Computed values

| Formula | Symmetry | System | Functional | Surface energy γ [J m-2] |
|---|---|---|---|---|
| ZrAl3-type Pd3In | I4/mmm | (112) surface | r2SCAN | 1.49 |
| Al<sub>7</sub>BN<sub>8</sub>(021) surface | Cm, no. 8 | - | r2SCAN | 2.15 |